* Mg<sub>2</sub>SeTe (Pmc2<sub>1</sub>), Pm configuration, 67% heteroatomic pairs: MACE-MPA-0 (machine-learned potential) (remark: doubtful: a label or description may not fit the structure that was computed) energy per atom referenced to the P3m1 atomic arrangement -13.48 meV per atom
* Hf3NbC2Si2 (P-6m2): PBEsol (remark: doubtful) energy per atom referenced to the P3m1 atomic arrangement -2.015 meV per atom